{"formula": "α-AlF3(11-20) surface", "case": "reaction Al(NMe2)3* → Al vacancy + Al(NMe2)3(g) at a top Al atom (originally bonded to 5 F), in-plane supercell area: 1.39 nm2", "xc": "rev-vdW-DF2//r2SCAN+rVV10", "remark": "not checked against measurements; a state may be metastable", "energy to desorb the etch product [eV]": 2.84}